Formula; Space group; System; Method; Remark; Result; experimental value
CuGa4Al; I4/mcm; In_Ga, 12.5% In; OFR2; -; density of states within about 0.4 eV of the Fermi level 0.317 states/eV per atom; -
(100) C49 ZrSi2 surface; -; 5.5 Å film; r²SCAN; -; theoretical band gap 0.0 eV; bulk ZrSi2 (Cmcm): band gap 0 eV (metallic, no gap)
Pb4SnS3Se2; Imm2; Pb_Se (q = 0) (next to 6 Pb), 30-atom cell, from the pure elements; PET-MAD-S 1.6 (machine-learned potential); -; formation energy 2.9 eV; -
(010) Sc6SbSe5 surface; C2/m; 11.6 Å film; HSE; -; work function 3.0 eV; -
M-type LuTaO4; C2/c; S_O (3-fold site), 1 in 16; r²SCAN+D3(BJ)-ATM; -; substitution energy 4.4 eV; -
ZnAlSbTe; R3m; -; r²SCAN; -; hole mass (harmonic mean over directions) 0.216 m_e; -
HgSe; -; sheet; r²SCAN+rVV10; -; electron affinity 4.0 eV; -
YPt2Pd3; C2/m; Ir_Pt (next to 6 Pd and 6 Pt), 1 in 12; r²SCAN+SOC; doubtful: it includes the strain energy of another functional's geometry; substitution energy 0.4 eV; -